First-principles data

Task: estimate the HISS result for the (100) face of RuCo₂Ni₂ [C2/m] (slab thickness = 7.2 Å).
Answer: density of states within about 0.2 eV of the Fermi energy 0.226 states/eV per atom, spin polarization P close to the Fermi level 12.70 % and highest spin moment of any atom 2.289 μB

Q: What does HISS give for the (110) surface of Rh2CuAl3 [P4/mmm] (8.3 Å film)?
A: The workfunction is 4.7 eV.

Q: What does LDA give for germanium substituting for silicon in HfWSi [Pnma] (1 of 8 replaced)?
A: The density of states within about 0.4 eV of the Fermi energy is 0.404 states/eV per atom.

Q: What does MS-B86bl give for K substituting for Ba (6-fold site) in Ba2Ca2PBiO [I4mm] (1 in 10) (remark: doubtful: it includes the strain energy of another functional's geometry)?
A: The substitution energy is 1.7 eV.